{"compound": "methylated a-SiO2 slab modeling SiOCH, bearing 2.8 Si-CH3 groups and 1.4 OH groups per nm²", "system": "reaction O-H* + hexyne → O-(hexyne·H)* (hexyne = 3-hexyne), 1.45 nm² cell, gas at 10 Pa", "method": "transition-state theory on rev-vdW-DF2//r2SCAN+rVV10", "remark": "this method missed its lab check on sticking probabilities; one patch of a glass that a learned potential made; the slab may have a lower form", "base-10 logarithm of the per-site net rate in s⁻¹ at 150 °C, assuming no competing reactions": -14.5, "base-10 logarithm of the per-site net rate in s⁻¹ at 250 °C, assuming no competing reactions": -11.9, "base-10 logarithm of the per-site net rate in s⁻¹ at 350 °C, assuming no competing reactions": -10.2, "base-10 logarithm of the per-site net rate in s⁻¹ at 450 °C, assuming no competing reactions": -8.8}
{"compound": "amorphous HfO2 with 6.7 OH per nm²", "system": "reaction O-H* + HfCl4 → O-HfCl3* + HCl at a full inhibitor layer of acetic acid (bound by AcOH + OH* → C2H3O2* + H2O; 6.7 per nm²), less one molecule per cell,, 1.19 nm² cell, gas at 10 Pa", "method": "transition-state theory on HSE06-D3(BJ)//r2SCAN+rVV10", "remark": "not checked against measurements; from a constrained structure, not a true saddle; one patch of a glass that a learned potential made; with estimated vibrations", "base-10 logarithm of the per-site net rate in s⁻¹ at 150 °C, assuming no competing reactions": -7.9, "base-10 logarithm of the per-site net rate in s⁻¹ at 250 °C, assuming no competing reactions": -3.9, "base-10 logarithm of the per-site net rate in s⁻¹ at 350 °C, assuming no competing reactions": -1.4}